DFT results

We ran DFT-LDA on 6R-TaS₂ (R3m (form 2) before relaxation) (remark: doubtful: it includes the strain energy of another functional's geometry) and found that its energy difference ΔE with respect to the trigonal prismatic 2H phase is 3.21 meV/atom.
We ran revPBE on ReTe2 [Pa-3] (remark: doubtful: it includes the strain energy of another functional's geometry) and found that its energy difference ΔE with respect to the trigonal prismatic 2H phase is 72.08 meV/atom.
We ran PET-MAD-S 1.6 (machine-learned potential) on Se2 Ta1 [Pa3̄] (remark: doubtful: it includes the strain energy of another functional's geometry) and found that its energy difference ΔE with respect to the trigonal prismatic 2H phase is 421.6 meV/atom.